Simulation summary

Co5Ni (P-62m), (0001) surface, ending in Co2Ni over 3 Co; DFT (r2SCAN); work function Φ 4.90 eV
BaZr2F10 (C2/c), (010) surface, ending in 2 F over BaF2, from the bulk band edges; DFT (r2SCAN); E_vac − E_CBM 2.41 eV